DFT results

Crystal & Symmetry & Functional & Result \\
\hline
Na2BaCoV2O8 & P-3 & r2SCAN+U & nearest neighbours (V–O) 1.68 Å; nearest neighbours (Co–O) 2.09 Å; nearest neighbours (Na–O) 2.34 Å; nearest neighbours (Ba–O) 2.81 Å \\
orthorhombic Zr2VCo2 & Immm & r2SCAN & unscreened plasma energy of free electrons 3.64 eV; least unscreened plasma energy over polarisations 3.31 eV; lowest plasmon 16.71 eV; plasmonic quality −ε1/ε2 at 633 nm 0.15; sunlight absorbed by an opaque piece 36 %; daylight through a 10 nm film 16 % \\
La2Pt2O7 & Fd-3m & r2SCAN & shear modulus 78.1 GPa; Young's modulus 206 GPa; Poisson ratio 0.32; density 8.85 g/cm³; hydrostatic bulk modulus 192 GPa; universal anisotropy index 0.22 \\
tetragonal BaIr2GeP & I4mm & r2SCAN & mean Bader charge (Ba) 1.33 e; mean Bader charge (Ir) -0.55 e; mean Bader charge (Ge) 0.01 e; mean Bader charge (P) -0.24 e \\
tetragonal NiRuAl2 & P4/mmm & r2SCAN & energy of formation -0.78 eV per atom \\
triclinic C10H10Cl2N2 & P-1 & r2SCAN+rVV10 & bulk over shear modulus 2.16; longitudinal sound speed 3.47 km/s; transverse sound speed 1.86 km/s; mean sound speed 2.08 km/s; Debye temperature 281 K; minimum lattice thermal conductivity 0.83 W/(m K) \\
monoclinic Rb2CeSb2O6 & C2/m & r2SCAN+rVV10 & electrons per atom (filled shells, Sb 5s) 1.4; band centre from the valence band top (filled shells, Sb 5s) -5.98 eV; electrons per atom (filled shells, Sb 5p) 1.7; band centre from the valence band top (filled shells, Sb 5p) -2.73 eV; electrons per atom (filled shells, O 2p) 4.9; band centre from the valence band top (filled shells, O 2p) -1.85 eV \\
hexagonal SrPt2Au3 & P6/mmm & r2SCAN & electrons per atom (filled shells, Pt 5d) 9.3; band centre from the Fermi level (filled shells, Pt 5d) -2.21 eV; electrons per atom (filled shells, Au 5d) 9.7; band centre from the Fermi level (filled shells, Au 5d) -4.39 eV \\
tetragonal CaMnCuC & P4/nmm & r2SCAN & states at the Fermi level 0.35 per eV per atom \\
monoclinic K2LaUTe4 & P2/m & r2SCAN+rVV10 shifted to the HSE06 gap & refractive index at 589 nm (at 12° from c) 2.32; refractive index at 589 nm (at 31° from a) 2.36; refractive index at 589 nm (along b) 2.37 \\
Sr3Ag2Au3 & Cmcm & r2SCAN & states at the Fermi level per eV per atom of its element (Sr 4d) 0.33; states at the Fermi level per eV per atom of its element (Ag 4d) 0.024; states at the Fermi level per eV per atom of its element (Au 5d) 0.032 \\
tetragonal NbAg2Zn3 & P4/mmm & r2SCAN & electrons per atom (filled shells, Nb 4d) 4.8; band centre from the Fermi level (filled shells, Nb 4d) -1.92 eV; electrons per atom (filled shells, Ag 4d) 9.9; band centre from the Fermi level (filled shells, Ag 4d) -5.25 eV; electrons per atom (filled shells, Zn 3d) 10; band centre from the Fermi level (filled shells, Zn 3d) -7.54 eV \\
monoclinic Rb2MgPa2Te6 & C2/m & r2SCAN+rVV10 & electrons per atom (filled shells, Rb 4p) 6.0; band centre from the valence band top (filled shells, Rb 4p) -11.89 eV; electrons per atom (filled shells, Pa 6d) 2.5; electrons per atom (filled shells, Pa 5f) 1.8; band centre from the valence band top (filled shells, Pa 5f) -0.68 eV; electrons per atom (filled shells, Te 5s) 1.7 \\
monoclinic BiTeS & C2/m & r2SCAN+rVV10 & absorption of a small sphere in water (400 to 700 nm) 8.0 μm²/μm³; absorption of a small sphere in water (700 to 1350 nm) 3.1 μm²/μm³ \\
ZnGaAl2 & P4/mmm & r2SCAN & states at the Fermi level per eV per atom of its element (Zn 3d) 0.016; states at the Fermi level per eV per atom of its element (Ga 4s) 0.093; states at the Fermi level per eV per atom of its element (Ga 4p) 0.23; states at the Fermi level per eV per atom of its element (Al 3p) 0.24 \\
rhombohedral Ac2GeBr2 & R-3m & r2SCAN+rVV10 & energy above hull 6 meV/atom; cohesive energy 4.65 eV/atom; density 6.21 g/cm³; formation energy with spin-orbit coupling -1.699 eV/atom \\
cubic Rb2NaInCl6 & Fm-3m & r2SCAN+rVV10 & distance to the next valence band 0.00 eV \\
monoclinic Ba3Ir2Zn & P2_1/c & r2SCAN & mean Bader basin volume (Ba) 30.8 Å³; mean Bader basin volume (Ir) 34.4 Å³; mean Bader basin volume (Zn) 27.1 Å³ \\
monoclinic C13H14Cl2N2Zn & P2_1/m & r2SCAN+rVV10 & shear modulus 3.3 GPa; Young's modulus 9.2 GPa; Poisson ratio 0.38; density 1.68 g/cm³; hydrostatic bulk modulus 11.9 GPa; universal anisotropy index 3.2 \\
cubic Sr6Sn2NS & Fm-3m & r2SCAN+rVV10 & mean Bader charge (Sr) 1.35 e; mean Bader charge (Sn) -2.24 e; mean Bader charge (N) -2.03 e; mean Bader charge (S) -1.59 e \\
tetragonal ZrPd9Au2 & P4/mmm & r2SCAN & states at Fermi level with spin-orbit coupling 0.71 per eV per atom \\
monoclinic TiVN & P2_1/c & r2SCAN & mean Bader charge (Ti) 1.12 e; mean Bader charge (V) 0.74 e; mean Bader charge (N) -1.86 e \\
orthorhombic Y2Rh2Sb & Immm & r2SCAN & elastic constant (C44) 13.2 GPa; elastic constant (C55) 29.5 GPa; elastic constant (C66) 43.9 GPa \\
tetragonal La2Pt4ZnAs3 & P-4m2 & r2SCAN & absorption of a small sphere in water (400 to 700 nm) 16 μm²/μm³; absorption of a small sphere in water (700 to 1350 nm) 8.1 μm²/μm³ \\
rhombohedral Ti2AgN & R-3m & r2SCAN & mean interband ε2 from 800 to 2500 nm 43 \\
YbAuBi & P63mc & r2SCAN+rVV10 & plasma frequency 1.76 eV; rms Fermi velocity 3.38 ×10⁵ m/s; resistivity times mean free path 57.4 ×10⁻¹⁶ Ω m²; lowest plasma frequency 1.39 eV; highest plasma frequency 1.92 eV; resistivity times mean free path along best axis 50.5 ×10⁻¹⁶ Ω m² \\
rhombohedral VS2 & R-3m & r2SCAN+rVV10 & volume 17.8 Å³ per atom \\
orthorhombic Sc3GaS2 & Immm & r2SCAN & elastic constant (C11) 161 GPa; elastic constant (C12) 27.9 GPa; elastic constant (C13) 82.5 GPa; elastic constant (C22) 208 GPa; elastic constant (C23) 31.1 GPa; elastic constant (C33) 169 GPa \\
CrV2O6 & P-1 & r2SCAN+U & mean Bader charge (Cr) 1.95 e; mean Bader charge (V) 2.23 e; mean Bader charge (O) -1.07 e \\
monoclinic U2W3Si4 & P2_1/c & r2SCAN & states at the Fermi level per eV per atom of its element (U 6d) 0.24; states at the Fermi level per eV per atom of its element (U 5f) 1.57; states at the Fermi level per eV per atom of its element (W 5d) 0.59; states at the Fermi level per eV per atom of its element (Si 3p) 0.092 \\
Mg3PdBi & P21/m & r2SCAN & plasma frequency 3.83 eV; rms Fermi velocity 6.43 ×10⁵ m/s; resistivity times mean free path 23.0 ×10⁻¹⁶ Ω m²; lowest plasma frequency 2.84 eV; highest plasma frequency 4.40 eV; resistivity times mean free path along best axis 17.5 ×10⁻¹⁶ Ω m² \\
tetragonal Sc2CoPt & P4/mmm & r2SCAN & mean Bader basin volume (Sc) 10.4 Å³; mean Bader basin volume (Co) 19.8 Å³; mean Bader basin volume (Pt) 26.6 Å³ \\